When ScInO3 in No. 31 is calculated with evGW0@r2SCAN, the calculated band gap is 3.76 eV.
When MgRh2O6 in P-31m is calculated with HSE06 (remark: without LO-TO splitting), the highest zone-center phonon frequency is 641 cm-1.
We ran HSE06 on GaAlNSb in No. 156 and found that its density of states within about 0.2 eV of the Fermi level is 0.195 states/eV per atom.
We ran MS-PBEl on Pb3PtS7Te in No. 160 and found that its volume is 27.9 Å³/atom.